DFT results

formula; space group; system; functional; remark; result
non-crystalline InGaZnO4; -; "O atom (neighbours Ga at 1.85 Å (which has 4 O), Zn at 1.99 Å (4 O), Zn at 2.00 Å (4 O), In at 2.44 Å (5 O); 1.94 Å from the defect) at an O vacancy (charge +2; the missing O was bonded to 1 In and 2 Zn; nearest metals Zn at 2.0 Å, In at 2.2 Å, Zn at 2.4 Å, Ga at 2.7 Å and Ga at 2.7 Å), 1 eV broadening, energy scale calibrated to ZnO's measured peak"; LAK with a full core hole on r2SCAN geometries; "such values missed their lab check; a learned potential made the glass"; "leading-edge position of the O K-edge XAS at σ_abs = 0.25 Mb 532.15 eV; O K-edge XAS centroid (528–548 eV) 538.37 eV; E_peak (O K-edge XAS, peak 1 of 2) 535.0 eV; O K-edge absorption peak energy (2nd of 2 peaks) 540.9 eV"
α-cristobalite SiO2(101) slab bearing 4.9 single silanols (≡Si-OH) per square nanometer of surface; -; "band of the Si-O stretch of O bonded to Al and Si (mixed with the Al-O stretch of O bonded to Al and Si; one mode per cell) at the reacting site after the step Al-O-H* + HfCl4 → Al-O-HfCl3* + HCl (earlier: AlMe3 monomer binds at O-H and loses Me as CH4, then H2O replaces the grafted group's Me with OH, releasing CH4 (twice)), 1.6 nm² cell"; rev-vdW-DF2; "such values missed their lab check in r2SCAN+rVV10; the product may have lower forms"; harmonic wavenumber 1093 cm^-1
VSi2; P6222; randomly placed Si vacancies, 12.2 per 100 lattice sites, or 18% of the Si sites, begun with parallel moments; LDA on PBEsol geometries; "the lattice partly rebuilt itself on relaxing; a cell changed shape, which a film might not allow"; "average magnitude of the atomic magnetic moments 0.00 Bohr magnetons; largest absolute magnetic moment on any atom 0.01 Bohr magnetons"
N2H4* → 2 NH2* on acac-precovered Mo(110) (2.3 acac/nm²); -; 1.75 nm² cell, acac: acetylacetonate; r2SCAN+rVV10//rev-vdW-DF2; "the same calculation in rev-vdW-DF2 missed its lab check on clean surfaces' barriers; the layer has a lower arrangement that the search missed"; energy barrier for the surface reaction from the adsorbed initial state 0.50 eV
MnCl2(10-14); -; reaction Mn(CNCH3)* + 2 Cl* → Mn vacancy + MnCl2(CNCH3)(g) at a top Mn atom (originally bonded to 5 Cl), 1.58 nm² cell; ωB97M-V//r2SCAN+rVV10; not checked against measurements; E_des(etch product) 3.01 eV
amorphous TiSi2O6; -; reaction Ti-O + NH3 → Ti-NH2 + H-O of one molecule with one Ti-O bond, at one 1.79 Å bond picked as typical, with the attacked Ti bonded to 4 O, and the leaving O to 1 Si and 1 Ti at an angle of 129° to the bond; r2SCAN+rVV10; "not checked against measurements; a learned potential made the glass; other bonds change too; the search is unsure in glasses with a metal"; insertion energy of the intact molecule from the gas phase to a site beside the bond in the empty glass -1.14 eV
Ni(CH2CHCH2)Cp adsorbed on Ni/Si-terminated NiSi(111) precovered with 5.2 Cl per nm²; -; 1.16 nm² cell; rev-vdW-DF2; "this method missed its lab check on clean surfaces; the search may have missed a lower arrangement of the layer"; formation energy relative to gaseous Ni(CH2CHCH2)Cp -0.68 eV
amorphous Ga-Zn mixed oxide with a molar Ga-to-Zn ratio of 5:1; -; "Ga atom (neighbours O at 1.88, 1.88 and 1.94 Å; H at 1.61 and 2.03 Å; nearest metal Ga at 3.00 Å; 1.61 Å from the defect) at an O vacancy holding two H (charge +1; as two H on metals; the missing O was bonded to 2 Ga and 1 Zn; nearest metals Ga at 1.8 Å, Ga at 2.2 Å, Zn at 2.3 Å, Ga at 2.9 Å and Ga at 3.2 Å)"; HSE06 on r2SCAN geometries; "a learned potential made the glass; the structure isn't a minimum in HSE06; this method's Ga and In couplings were 30 to 70% too small in two measured radicals; the isotropic part lacks core polarization; this form is never the stable one in HSE06"; "isotropic hyperfine coupling a_iso of gallium-69 -190 MHz; ⁶⁹Ga principal hyperfine coupling (smallest in magnitude) -161 MHz; principal value of A(⁶⁹Ga) with the second-largest magnitude -200 MHz; principal ⁶⁹Ga HFCC (largest in magnitude) -207 MHz"